{"formula": "ordered GaP0.5As0.5", "sg": "P3m1, No. 156", "xc": "GW (G0W0@PBE)", "calculated minimum direct energy gap [eV]": 1.568, "measured": "GaP0.5As0.5 (alloy, F-43m): smallest direct gap 2.04 eV (polycrystal, 1e+17 carriers per cm³, 300 K, electroreflectance)"}
{"formula": "ordered Si0.25Ge0.75", "sg": "P-4m2, No. 115", "case": "(001) in-plane biaxial strain of +3.6%", "xc": "GFN1-xTB (tight binding)", "remark": "without LO-TO splitting", "top zone-centre optical mode [cm^-1]": 294}
{"formula": "Cr2MgTe4", "sg": "Fd-3m, No. 227", "case": "at 5 GPa", "xc": "CHGNet 0.3.0 (machine-learned potential)", "polycrystalline longitudinal sound velocity [km/s]": 4.482, "vt (polycrystal) [km/s]": 0.713, "elastic Debye temperature θD [K]": 81.99}
{"formula": "ZnKCO3F", "sg": "P-6m2, No. 187", "case": "in the KCdCO3F lattice", "xc": "DFT-r2SCAN", "calculated minimum direct energy gap [eV]": 1.486}
{"formula": "PbSi4Ge5", "sg": "I-4m2", "xc": "DFT-PBE", "remark": "doubtful", "N(E) within ~0.2 eV of EF [states/eV per atom]": 0.065}
{"formula": "Pb2BiNbO6", "sg": "Amm2", "case": "-2% biaxial strain in the (010) plane", "xc": "mBJ", "mh* (harmonic average over directions) [m_0]": 0.752}
{"formula": "ordered LuTa0.5Nb0.5O4", "sg": "P2, No. 3", "xc": "DFT-PBEsol", "calculated band gap [eV]": 3.5}
{"formula": "Pb3CaCs4Br12", "sg": "Im-3m, No. 229", "xc": "LAK", "ΔHf [eV atom⁻¹]": -1.8}
{"formula": "Sn4Pt", "sg": "Ccce, No. 68", "xc": "DFT (LDA)", "ΔHf [eV atom⁻¹]": -0.3}
{"formula": "GaAuSSe", "sg": "P-6m2, No. 187", "case": "in the InGaSSe lattice", "xc": "PBE+D3(BJ)", "mean NN distance [Å]": 2.429, "mean distance between the gold site and the 4 closest atoms [Å]": 2.537}
{"formula": "ordered Hf0.5Ti0.5O2", "sg": "I-4m2, No. 119", "xc": "DFT-PBE", "⟨ε∞⟩": 5.387, "static refractive index n(0) averaged over directions": 2.321, "optical birefringence (extraordinary minus ordinary)": -0.146, "measured": "Hf0.5Ti0.5O2 (orthorhombic, Pbcn): refractive index 2.2 (film, at 550 nm, annealed, XPS Hf:Ti 0.38:0.62)"}
{"formula": "ordered Hf0.2Ti0.8Se2", "sg": "P-3m1, No. 164", "case": "uniaxial [1-100] strain of -0.75%", "xc": "PBE+D3(BJ)", "N(E) within ~0.4 eV of EF [states/eV per atom]": 0.298, "strain energy [meV/atom]": 0.496, "σ (uniaxial, tension positive) [GPa]": -0.820}
{"formula": "Pb3Hf3Al2C2", "sg": "P-4m2", "xc": "DFT-PBE", "ΔHf [eV atom⁻¹]": 0.3}
{"formula": "cupric oxide (CuO)", "sg": "P6_3mc, No. 186", "xc": "DFT-PBE", "N(E) within ~0.2 eV of EF [states/eV per atom]": 1.119, "Fermi velocity averaged over the Fermi surface [10⁵ m/s]": 2.386}
{"formula": "ordered Sn0.1Si0.4Ge0.5", "sg": "I-4m2, No. 119", "xc": "DFT-r2SCAN", "average electron effective mass [m_0]": 0.29}
{"formula": "ordered Si0.5Ge0.5", "sg": "C2/m, No. 12", "case": "ε_biax = +1.5% in the (100) plane, all other strains zero", "xc": "PET-OMat-S (machine-learned potential)", "strain energy [meV/atom]": 5.493, "half-trace of the in-plane stress tensor (compression negative) [GPa]": 2.579}